First-principles data

We ran DFT-PBEsol on triclinic Zn10S6TeSe3 (P1, #1) and found that its CBM effective mass is 0.13 m₀.

When orthorhombic K2PtS2 (Immm, #71) is calculated with HSE06@PBE, the calculated smallest direct gap is 3.145 eV.

We ran DFT-PBE on the (11-20) surface of InGaPAs (R3m) (6.2 Å film) and found that its conduction band minimum below the vacuum level is 4.6 eV.

When NaGe5 (P-421m) is calculated with DFT-r2SCAN, the D(E) averaged from about 0.4 eV below to about 0.4 eV above EF is 0.179 states/eV per atom.

When an atomically thin sheet of rhombohedral As2Se3 (R-3m, #166) (2-layer-thick film) is calculated with r2SCAN+rVV10, the ionisation energy is 5.3 eV.

We ran PBE+D3(BJ) on trigonal MgCdSSe(11-20) (P3m1, #156) (film 12.5 angstroms in thickness) and found that its specific surface energy is 0.6 J/m².

When the (110) surface of MgO (Fm-3m) (6.0 Å film) is calculated with DFT-r2SCAN, the average nearest-neighbor distance is 1.992 Å, the film thickness t from the outermost nuclear positions is 4.364 Å and the smallest interatomic separation is 1.985 Å.

We ran DFT-PBEsol on the (100) surface of In2Al2S5O (C2) (9.1 Å film) and found that its average nearest-neighbor distance is 2.194 Å, its film thickness t from the outermost nuclear positions is 7.638 Å and its smallest interatomic separation is 1.880 Å.